DFT (LDA) predicts that Sc4Mo4B5C (space group P1) (remark: doubtful: it includes the strain energy of another functional's geometry) has an energy of mixing ΔE_mix (reference states: Sc2Mo2C3 and Sc2Mo2B3, both in space group C2/m) of 10.15 meV per atom.